[HSE06 on r2SCAN geometries] amorphous In-Ga-Zn oxide (In:Ga:Zn = 10:1:1), In atom (with a share of the trapped electrons; neighbours O at 2.16, 2.23, 2.33 and 2.55 Å; nearest metal In at 3.20 Å; 3.32 Å from the defect) at interstitial H (charge -1; as a hydroxyl; nearest metals In at 2.5 Å, In at 2.8 Å, In at 2.8 Å, Ga at 2.8 Å and Zn at 2.9 Å) (remark: such values missed their lab check, which had only other elements; a learned potential made the glass; it may ionize in a larger cell; metals trap two of the electrons, and in HSE06 such forms are almost never as stable as charge +1; includes a lasting rearrangement of the glass): quadrupole coupling constant C_Q of ¹¹⁵In = -311 MHz, quadrupolar asymmetry parameter ηQ = 0.51
[detailed balance with unit sticking on r2SCAN+rVV10//rev-vdW-DF2] adsorbed SiCl2 on Si–Ti-terminated C54-TiSi2(131) (lattice constants ordered a < b < c) (remark: the same calculation in rev-vdW-DF2 missed its lab check on binding energies; some starts fell apart, so it may be short-lived): log10 k_des (s⁻¹) at 200 °C = -23.0, log10 k_des (s⁻¹) at 300 °C = -16.0, log10 k_des (s⁻¹) at 400 °C = -11.1
[DFT (r2SCAN)] amorphous InGaZnO4 with a low mass density of 5.24 g cm⁻³, O atom (bonded to 1 In and 2 Zn; 3.32 Å from the defect) at interstitial H (charge +1; as a hydroxyl; nearest metals Zn at 2.5 Å, Zn at 2.6 Å, Zn at 2.6 Å, In at 2.7 Å and In at 3.2 Å) (remark: such values missed their lab check; a learned potential made the glass; includes a lasting rearrangement of the glass): nuclear quadrupole coupling constant C_Q of ¹⁷O = 4.94 MHz, quadrupolar asymmetry parameter ηQ = 0.66
[RPBE//r2SCAN+rVV10] Si(111), with one H on each top Si atom, etch step (*Si)GeH(OH)2 + HF(g) → *SiH + GeHF(OH)2(g) (HF breaking the last Ge-Si back bond), 1.15 nm² cell (remark: r2SCAN+rVV10 missed its lab check on barriers): reaction barrier with respect to the adsorbed reactant = 1.92 eV, saddle-point energy relative to the separated reactants = 1.67 eV, Ea,rev (from the adsorbed products) = 2.04 eV
[rev-vdW-DF2] decomposition step of surface-bound cyclic C(CH2CH3)(SiCl)CHCHCHCH to cyclic C(CH2CH3)(Si)CHCHCHCH plus adsorbed Cl on Ni/Si-terminated NiSi(111) (remark: this method missed its lab check; the surface itself rearranges; the barrier may be too low, as DFT didn't follow the whole path): intrinsic activation energy of the surface step, from the adsorbed reactant = 0.58 eV
[rev-vdW-DF2] lone Rh ad-atom directly on InAs(110), with no layer in between (remark: the same calculation in r2SCAN+rVV10 missed its lab check on barriers; the adatom is metastable, as it's lower once it enters or rearranges the surface; it lies within the top layers, so is no ordinary adatom): lowest hopping diffusion barrier = 0.591 eV, hopping diffusion barrier E_hop along the next-easiest direction after the easiest = 1.541 eV
[RPBE//r2SCAN+rVV10] clean Ge(001)-(2×1), neutral Si atom on Ge's site, 1.28 nm² supercell (remark: r2SCAN+rVV10 missed its lab check): ΔE(9→6), negative when favorable = 0.00 eV
[r2SCAN-D4//ωB97X-D3(BJ)] gas-phase dissociative electron attachment e⁻ + AlCl(OSiMe3) → AlCl⁻ + OSiMe3 (remark: not checked against measurements): thermochemical threshold Eth(0 K) = 3.49 eV